First-principles data

When the reaction Al* + Hacnac(g) → Al(acnac)* + H* (on O) (acnac = 4-iminopent-2-en-2-olate) at a top Al atom (originally bonded to 3 O) on clean α-Al2O3(0001) (1.37 nm² slab cell) is calculated with RPBE//r²SCAN+rVV10 (remark: not checked against measurements), the reaction energy of the ligand's uptake is -1.65 eV.
When monoclinic (P21/c) Hf0.5Zr0.5O2 with uncompensated vacancies on 3.12% of the O sites (clamped to the polar phase's (001) plane at +2% biaxial strain, in its own lowest orientation, one quasi-random Hf16Zr16O62 cell) is calculated with r²SCAN+rVV10, the ECN of Hf is 6.7, the average bond length lav of Hf is 2.126 Å, the ECN of Zr is 6.3, the average bond length lav of Zr is 2.136 Å, the ECN of O is 3.4 and the average bond length lav of O is 2.133 Å.